mBEEF predicts that CaZn2S2Te (space group P3m1) has an electron effective mass of 0.22 m_e.

r2SCAN+rVV10 gives hexagonal TiB2 (-1.5% uniaxial strain along [11-20]) a density of states within about 0.2 eV of the Fermi level of 0.130 states/eV per atom, an energy relative to the unstrained cell of 4.125 meV/atom and a uniaxial stress, positive in tension of -10.21 GPa.